At the r2SCAN meta-GGA level, an O atom (bonded to 2 Ga and 1 Zn; 3.70 Å from the defect) at interstitial H (charge -1; as a hydroxyl; nearest metals Ga at 2.5 Å, In at 2.6 Å, Zn at 2.8 Å, In at 3.0 Å and In at 3.1 Å) in InGaZnO4 (amorphous, low density, 5.24 g/cm³) (remark: not checked against measurements; a learned potential made the glass; metals trap two of the electrons, and in HSE06 such forms are almost never as stable as charge +1; without the cell's charged background, about 0.2 eV higher per unit of positive charge; with the core hole its sign may differ) shows an initial-state O 1s core-level shift (CLS) from the mean O binding energy in the defect-free film of -0.33 eV and a ΔE_B(O 1s, initial state) with respect to the same site in the defect-free cell of 0.22 eV.